Calculated properties

RuO3(OH) on Ru(10-11) / r2SCAN+rVV10//rev-vdW-DF2 (remark: the same calculation in rev-vdW-DF2 missed its lab check; a bond is so stretched that an adsorbate may be little more than its pieces) / formation energy (reference species: Ru(s), H2O(g), H2(g)) -0.44 eV